Calculated properties

compound; system; method; remark; log10 of the reactive sticking probability at 300 °C, assuming no blocking by the layer
the reaction Ru(dmbd)(CO)3* → Ru(dmbd)(CO)2* + CO* on Ru(0001) precovered with 1.3 dmbd per nm²; 1.59 nm² cell, dmbd: 2,3-dimethylbutadiene; harmonic transition-state theory on RPBE//rev-vdW-DF2; may be too fast, as any rise to the separated fragments isn't counted; -2.6
Si₂H₆* → SiH₃SiH₂* + H* on Mo(110) already carrying 5.3 × 10¹⁴ Cl adatoms/cm²; 1.12 nm² cell; harmonic transition-state theory on r2SCAN+rVV10//rev-vdW-DF2; the same calculation in rev-vdW-DF2 missed its lab check on clean surfaces' barriers; 0.0